* BiTeSe in C2/m, No. 12: r2SCAN with spin-orbit coupling signed inversion gap at the r2SCAN level (positive if normal, negative if inverted) 0.27 eV
* In$_2$GeSe in I-42d, No. 122: r2SCAN with spin-orbit coupling signed inversion gap at the r2SCAN level (positive if normal, negative if inverted) 0.29 eV
* Bi$_4$SnTe$_7$ in P-3m1, No. 164: r2SCAN with spin-orbit coupling signed inversion gap at the r2SCAN level (positive if normal, negative if inverted) -0.24 eV
* CaSb$_4$Te$_7$ in P-3m1, No. 164: r2SCAN with spin-orbit coupling signed inversion gap at the r2SCAN level (positive if normal, negative if inverted) 0.03 eV